## Ba3AlHO4 [Pnma]
r²SCAN results
mh* along b: 2.8 m_0
c-axis hole effective mass: 4.2 m_0
m*h,a: 5.0 m_0

## LiMgInO₃ [Imm2, #44]
r²SCAN results
mh* along b: 1.2 m_0
m*h,a: 1.9 m_0
c-axis hole effective mass: 4.2 m_0

## cesium zinc trifluoride (CsZnF₃) [P6₃/mmc, #194]
r²SCAN results
hole effective mass mh* in the (001) plane: 14 m_0
c-axis hole effective mass: 4.6 m_0

## YCrO₄F [C2/m, #12]
r²SCAN results
hole effective mass mh* at 4° from [001]: 3.3 m_0
hole effective mass mh* at 4° from the (100) normal: 14 m_0

## LaFeIrO₆ [P312, #149]
r2SCAN+U results
hole effective mass mh* in the (001) plane: 7.3 m_0
c-axis hole effective mass: 4.3 m_0

## FrK₂Au₃Bi₂ [R-3m, #166]
r2SCAN+rVV10 results
hole effective mass mh* in the (001) plane: 0.52 m_0
c-axis hole effective mass: 0.21 m_0

## samarium orthoantimonate (SmSbO₄) [P2₁/c, #14]
r²SCAN results
mh* along b: 4.5 m_0
hole effective mass at 2° from the normal to the ab plane: 6.4 m_0
effective mass of holes at 2° to the a-axis: 17 m_0

## Rb₂BrF₇ [C2/c, #15]
r²SCAN results
mh* along b: 21 m_0

## Ba₃CaGe₂O₈ [P-3m1, #164]
r²SCAN results
hole effective mass mh* in the (001) plane: 15 m_0
c-axis hole effective mass: 3.6 m_0

## C16H24AgKN4O12 [I4/m]
r2SCAN+rVV10 results
hole effective mass mh* in the (001) plane: 18 m_0
c-axis hole effective mass: 5.4 m_0

## SrLa₂ZrO₆ [R3, #146]
r²SCAN results
hole effective mass mh* in the (001) plane: 2.5 m_0
c-axis hole effective mass: 6.6 m_0

## MgCoF₆ [P-31c, #163]
r2SCAN+U results
hole effective mass mh* in the (001) plane: 5.3 m_0
c-axis hole effective mass: 4.5 m_0

## Sr2YRuO6 [P21/c]
r²SCAN results
mh* along b: 2.1 m_0
m*h,a: 2.5 m_0

## La(SeO₃)F [P2₁/m, #11]
r²SCAN results
m*h,a: 1.1 m_0
hole effective mass mh* normal to the (001) plane: 3.8 m_0
mh* along b: 8.6 m_0

## thallium pyrovanadate (Tl₄V₂O₇) [P-3m1, #164]
r²SCAN results
hole effective mass mh* in the (001) plane: 0.56 m_0
c-axis hole effective mass: 1.3 m_0

## germanium diarsenide (GeAs₂) [Pbam, #55]
r2SCAN+rVV10 results
m*h,a: 0.30 m_0
c-axis hole effective mass: 0.79 m_0
mh* along b: 1.0 m_0

## C₁₁H₁₇NO [C2, #5]
r2SCAN+rVV10 results
mh* along b: 8.5 m_0
hole effective mass mh* at 14° from the (100) normal: 11 m_0
hole effective mass mh* at 14° from [001]: 23 m_0

## potassium hexachlorohafnate (K₂HfCl₆) [P2₁/c, #14]
r2SCAN+rVV10 results
hole effective mass at 11° from the normal to the ab plane: 3.5 m_0
effective mass of holes at 11° to the a-axis: 6.1 m_0
mh* along b: 6.2 m_0

## lanthanum orthotellurate (La₂TeO₆) [P2₁2₁2₁, #19]
r²SCAN results
mh* along b: 8.0 m_0
m*h,a: 8.7 m_0
c-axis hole effective mass: 11 m_0

## Ge₂ON₂ [Cmc2₁, #36]
r²SCAN results
mh* along b: 2.1 m_0
c-axis hole effective mass: 4.5 m_0
m*h,a: 10 m_0

## YInS3 [R-3]
r²SCAN results
hole effective mass mh* in the (001) plane: 1.2 m_0
c-axis hole effective mass: 1.1 m_0

## CsLiFe₂I₈ [P-3, #147]
r2SCAN+U+rVV10 results
hole effective mass mh* in the (001) plane: 3.4 m_0
c-axis hole effective mass: 2.8 m_0

## K2SmP2S7 [C2]
r2SCAN+rVV10 results
mh* along b: 0.83 m_0
m*h,a: 1.6 m_0
hole effective mass mh* normal to the (001) plane: 16 m_0

## CeZnSbN [P4/nmm, #129]
r²SCAN results
hole effective mass mh* in the (001) plane: 0.42 m_0
c-axis hole effective mass: 1.2 m_0

## CoMn₅O₁₂ [C2/m, #12]
r2SCAN+U+rVV10 results
m*h,a: 3.7 m_0
mh* along b: 3.8 m_0
hole effective mass mh* normal to the (001) plane: 19 m_0

## Cs₃Ge₂BO₇ [C2/c, #15]
r²SCAN results
hole effective mass mh* at 2° from [001]: 7.0 m_0
hole effective mass mh* at 2° from the (100) normal: 13 m_0

## wurtzite gallium nitride [P6₃mc, #186]
r²SCAN results
hole effective mass mh* in the (001) plane: 1.4 m_0
c-axis hole effective mass: 1.7 m_0
measured: hole mass = 0.42 m_e (wurtzite, in the basal plane, heavy hole), hole mass = 0.3 m_e (wurtzite, along c, crystal-field split-off hole)

## Bi₄As₂S₃ [P-3m1, #164]
r2SCAN+rVV10 results
hole effective mass mh* in the (001) plane: 0.29 m_0
c-axis hole effective mass: 3.5 m_0

## ZnBr2·2H2O [Immm]
r2SCAN+rVV10 results
m*h,a: 1.4 m_0
mh* along b: 15 m_0
c-axis hole effective mass: 16 m_0

## IrSCl [P3m1, #156]
r2SCAN+rVV10 results
hole effective mass mh* in the (001) plane: 1.2 m_0
c-axis hole effective mass: 1.7 m_0

## NaLi₂InBr₆ [R3, #146]
r2SCAN+rVV10 results
hole effective mass mh* in the (001) plane: 4.2 m_0
c-axis hole effective mass: 3.9 m_0

## La₂PaPuN₆ [P2₁/c, #14]
r²SCAN results
effective mass of holes at 11° to the a-axis: 1.2 m_0
hole effective mass at 11° from the normal to the ab plane: 1.7 m_0
mh* along b: 2.1 m_0